compound, symmetry, method, result
As3BrO6Pb2, "P21/m, No. 11", r2SCAN + SOC, energy separation of the spin-split valence bands 0.00 meV; linear spin-splitting coefficient for holes 0.00 eV Å; energy separation of the spin-split conduction bands 0.00 meV; spin-splitting coefficient αCB 0.00 eV Å
Cl8Cs2Ge3, "C2/m, No. 12", r2SCAN + SOC, energy separation of the spin-split valence bands 0.00 meV; linear spin-splitting coefficient for holes 0.00 eV Å; energy separation of the spin-split conduction bands 0.00 meV; spin-splitting coefficient αCB 0.00 eV Å
AlNaSSe, "I212121, No. 24", r2SCAN + SOC, energy separation of the spin-split valence bands 68 meV; energy separation of the spin-split conduction bands 0.00 meV
AcBrO4W, "C2/m, No. 12", r2SCAN + SOC, energy separation of the spin-split valence bands 0.00 meV; linear spin-splitting coefficient for holes 0.00 eV Å; energy separation of the spin-split conduction bands 0.00 meV; spin-splitting coefficient αCB 0.00 eV Å
(CO2)(Cl2), C2/m, r2SCAN + SOC, energy separation of the spin-split valence bands 0.00 meV; linear spin-splitting coefficient for holes 0.00 eV Å; energy separation of the spin-split conduction bands 0.00 meV; spin-splitting coefficient αCB 0.00 eV Å
BiSbSr2Zn, "Cmc21, No. 36", r2SCAN + SOC, energy separation of the spin-split valence bands 28 meV; linear spin-splitting coefficient for holes 1.1 eV Å; energy separation of the spin-split conduction bands 30 meV; spin-splitting coefficient αCB 1.4 eV Å
C2CuNa, "P4/mmm, No. 123", r2SCAN + SOC, energy separation of the spin-split valence bands 0.00 meV; linear spin-splitting coefficient for holes 0.00 eV Å; energy separation of the spin-split conduction bands 0.00 meV; spin-splitting coefficient αCB 0.00 eV Å
BaH2S2, "P-3m1, No. 164", r2SCAN + SOC, energy separation of the spin-split valence bands 0.00 meV; linear spin-splitting coefficient for holes 0.00 eV Å; energy separation of the spin-split conduction bands 0.00 meV; spin-splitting coefficient αCB 0.00 eV Å
HgKTeTl, "F-43m, No. 216", r2SCAN + SOC, energy separation of the spin-split valence bands 310 meV; energy separation of the spin-split conduction bands 460 meV
MgTe4Y2, "Fd-3m, No. 227", r2SCAN + SOC, energy separation of the spin-split valence bands 0.00 meV; linear spin-splitting coefficient for holes 0.00 eV Å; energy separation of the spin-split conduction bands 0.00 meV; spin-splitting coefficient αCB 0.00 eV Å
KNaSiF6, Pnma, r2SCAN + SOC, energy separation of the spin-split valence bands 0.00 meV; linear spin-splitting coefficient for holes 0.00 eV Å; energy separation of the spin-split conduction bands 0.00 meV; spin-splitting coefficient αCB 0.00 eV Å
O6Pd3Zn, "Cmmm, No. 65", r2SCAN + SOC, energy separation of the spin-split valence bands 0.00 meV; linear spin-splitting coefficient for holes 0.00 eV Å; energy separation of the spin-split conduction bands 0.00 meV; spin-splitting coefficient αCB 0.00 eV Å
Se3Sr, "P-421m, No. 113", r2SCAN + SOC, energy separation of the spin-split valence bands 20 meV; energy separation of the spin-split conduction bands 0.00 meV; spin-splitting coefficient αCB 0.17 eV Å
C18H20N2S2, "P-1, No. 2", r2SCAN + SOC, energy separation of the spin-split valence bands 0.00 meV; linear spin-splitting coefficient for holes 0.00 eV Å; energy separation of the spin-split conduction bands 0.00 meV; spin-splitting coefficient αCB 0.00 eV Å
N2SeZr2, "P-3m1, No. 164", r2SCAN + SOC, energy separation of the spin-split valence bands 0.00 meV; linear spin-splitting coefficient for holes 0.00 eV Å; energy separation of the spin-split conduction bands 0.00 meV; spin-splitting coefficient αCB 0.00 eV Å
C13H16N2O5, P-1, r2SCAN + SOC, energy separation of the spin-split valence bands 0.00 meV; linear spin-splitting coefficient for holes 0.00 eV Å; energy separation of the spin-split conduction bands 0.00 meV; spin-splitting coefficient αCB 0.00 eV Å
C12H14B2F8N2, "P21/c, No. 14", r2SCAN + SOC, energy separation of the spin-split valence bands 0.00 meV; linear spin-splitting coefficient for holes 0.00 eV Å; energy separation of the spin-split conduction bands 0.00 meV; spin-splitting coefficient αCB 0.00 eV Å
Cs2HgGeTe4, I-42m, r2SCAN + SOC, energy separation of the spin-split valence bands 0.00 meV; energy separation of the spin-split conduction bands 0.00 meV; spin-splitting coefficient αCB 0.15 eV Å
Bi4GeS7, P-3m1, r2SCAN + SOC, energy separation of the spin-split valence bands 0.00 meV; linear spin-splitting coefficient for holes 0.00 eV Å; energy separation of the spin-split conduction bands 0.00 meV; spin-splitting coefficient αCB 0.00 eV Å
Se4SnY2, "C2/m, No. 12", r2SCAN + SOC, energy separation of the spin-split valence bands 0.00 meV; linear spin-splitting coefficient for holes 0.00 eV Å; energy separation of the spin-split conduction bands 0.00 meV; spin-splitting coefficient αCB 0.00 eV Å
BrCaCl2Rb, "P4mm, No. 99", r2SCAN + SOC, energy separation of the spin-split valence bands 0.00 meV; energy separation of the spin-split conduction bands 0.00 meV
CuLaMgTe3, "P21/m, No. 11", r2SCAN + SOC, energy separation of the spin-split valence bands 0.00 meV; linear spin-splitting coefficient for holes 0.00 eV Å; energy separation of the spin-split conduction bands 0.00 meV; spin-splitting coefficient αCB 0.00 eV Å
Ag2Li2S4Ti, "I-42m, No. 121", r2SCAN + SOC, energy separation of the spin-split valence bands 0.00 meV; linear spin-splitting coefficient for holes 0.07 eV Å; energy separation of the spin-split conduction bands 0.00 meV
CuOSSc, "P4/nmm, No. 129", r2SCAN + SOC, energy separation of the spin-split valence bands 0.00 meV; linear spin-splitting coefficient for holes 0.00 eV Å; energy separation of the spin-split conduction bands 0.00 meV; spin-splitting coefficient αCB 0.00 eV Å